According to HSE06, HfZr$_{2}$TiN$_{4}$ (space group #25) has a formation energy of -1.74 eV per atom.